Simulation summary

vdW-DF-C09 predicts that AgCu (110) in P4/mmm (4.1-Å-thick slab) (remark: doubtful: it includes the strain energy of another functional's geometry) has a surface energy of 1.74 J/m2. HSE06 gives the (100) surface of Au6Ag2Zn3 in C2/m (9.2 Å film) (remark: doubtful: it includes the strain energy of another functional's geometry) a surface energy of 1.01 J/m2. MACE-MPA-0+D3(BJ) (machine-learned potential) predicts that CdHg₂SeO₆ (001) in P1̄ (13.9-Å-thick slab) has a surface energy of 0.37 J/m2. LDA predicts that the (110) surface of Ti3Cu2 in I4/mmm (4.3 Å film) (remark: doubtful: it includes the strain energy of another functional's geometry) has a surface energy of 1.95 J/m2. HSE06 gives Fe₄Pd₃Ni (010) in C2/m (6.8-Å-thick slab) (remark: doubtful: it includes the strain energy of another functional's geometry) a surface energy of 1.71 J/m2. BLYP predicts that W₃MoCr₂ (110) in P4/mmm (4.3-Å-thick slab) (remark: doubtful: it includes the strain energy of another functional's geometry) has a surface energy of 2.38 J/m2. PBEsol gives Ga₂AsSb (100) in P2₁ (3.8-Å-thick slab) a surface energy of 0.46 J/m2. HSE06 predicts that the (111) surface of L12 TiAl3 in Pm-3m (9.1 Å film) (remark: doubtful: it includes the strain energy of another functional's geometry) has a surface energy of 1.03 J/m2.